MgGeIn2Ga2O8 (#8) was studied in mBJ, where its theoretical band gap equals 2.50 eV. Within TM, InTlSe (#12) (remark: doubtful: it includes the strain energy of another functional's geometry) is found to have an enthalpy of formation of -0.27 eV/atom. Rh3Cr (#221) (ε_biax = +2% in the (001) plane, all other strains zero) was studied in r2SCAN, where its density of states within about 0.2 eV of the Fermi energy equals 1.073 states/eV per atom, its average Fermi velocity equals 4.762 10⁵ m/s, its spin polarisation of the electronic states near the Fermi level equals 23.49 % and its largest on-site spin moment equals 2.817 μB. Within MACE-MPA-0 (machine-learned potential), Rh6MnCuGa8 (I4/mmm) is found to have an elastic stiffness constant C44 of 60.71 GPa, a Poisson's ratio (Hill) of 0.359, a speed of sound (longitudinal, polycrystalline) of 4.624 km/s, a polycrystalline transverse sound velocity of 2.168 km/s and a Debye characteristic temperature from elastic data of 301.6 K. Zn3Cd2MgS6 (#156) (ordering with P3m1 symmetry, 21% of pairs unlike) was studied in HSE06, where its D_calc equals 3.979 g/cc, its mean NN distance equals 2.402 Å, its lattice parameter a equals 3.961 Å and its c-axis lattice parameter equals 39.16 Å. Within RPA@r2SCAN, ReTa2 (#139) is found to have an enthalpy of formation of -0.37 eV/atom. C20H14MnS10 (#2) was studied in r2SCAN+rVV10, where its D_calc equals 1.785 g/cc, its mean NN distance equals 1.334 Å, its lattice parameter a equals 7.409 Å, its unit cell dimension b equals 7.664 Å, its c-axis lattice parameter equals 11.32 Å and its average S-site bond length (first coordination sphere) equals 1.615 Å. ordered RbTe0.75Se0.25 (#6) (in the Cs4Te3Se lattice) was studied in Hartree-Fock, where its theoretical direct band gap equals 7.165 eV. IrZrSi (#189) was studied in HISS+SOC, where its density of states within about 0.2 eV of the Fermi energy equals 0.289 states/eV per atom. Within GAM, copper germanium telluride (#43) (remark: doubtful: it includes the strain energy of another functional's geometry) is found to have an E − E(Cc) of 1.24 meV per atom. WCoAs2 (#194) was studied in PET-OMat-S (machine-learned potential), where its compression modulus equals 169 GPa. Within r2SCAN, Fe2Ru2Pt4Ni5 (Cm) is found to have a D_calc of 13.61 g/cc, a mean NN distance of 2.541 Å, a lattice parameter a of 13.61 Å, a unit cell dimension b of 3.647 Å, a c-axis lattice parameter of 9.631 Å and a conventional-cell β of 134.9 degrees. PdPtCo2 (#123) (nonmagnetic calculation) was studied in HSE06, where its theoretical band gap equals 0.00 eV. InPd5Zr4 (#123) was studied in BLYP, where its theoretical band gap equals 0.00 eV. Within r2SCAN, Ga4Cu2S6IBr (#1) (at p = 4.5 GPa) (remark: doubtful) is found to have a harmonic mean of the directional hole effective masses of 1.101 m₀. Within PBEsol, KSbF4 (#5) is found to have a compression modulus of 19 GPa. Cu3Ir2Ni (#47) was studied in HSE06 (remark: without LO-TO splitting), where its highest Γ-point phonon frequency equals 236 1/cm. ordered PuSe0.25S0.75 (#221) was studied in PBEsol, where its density of states within about 0.2 eV of the Fermi energy equals 3.206 states/eV per atom, its spin polarisation of the electronic states near the Fermi level equals 89.39 % and its largest on-site spin moment equals 4.888 μB. Within HSE06, RuBeSi (#107) is found to have a V/N of 11.0 Å³/atom. Within MACE-MPA-0 (machine-learned potential), Ni6RhCo (P4/mmm) is found to have a modulus of rigidity (Hill average) of 98.39 GPa, a polycrystalline Young's modulus (Hill) of 256.5 GPa, an elastic stiffness constant C11 of 369.4 GPa, an elastic stiffness constant C12 of 108.5 GPa, an elastic stiffness constant C13 of 176.1 GPa and an elastic stiffness constant C33 of 295.2 GPa. Within r2SCAN, SnRb2H5F (#107) is found to have an electron band mass of 0.52 m₀. palmierite-type Nb2Ba3O8 (at p = 3 GPa) was studied in HSE06, where its theoretical band gap equals 6.27 eV. Within LDA (VWN), Co6NiGe (#187) is found to have a density of states within about 0.2 eV of the Fermi energy of 1.238 states/eV per atom, a spin polarisation of the electronic states near the Fermi level of -65.78 % and a largest on-site spin moment of 1.414 μB. Within PET-OMAD-S (machine-learned potential), K2N2Cl (C2/m) is found to have a lowest zone-centre optic mode frequency (negative when imaginary) of 101.5 1/cm.